Computed values

Pt2CuAl intermetallic [P4/mmm] / LDA / E_f: -0.71 eV per atom